ZrSc5GaTe2 in Amm2 / r2SCAN / average distance from Zr to its 11 nearest neighbors 3.123 angstrom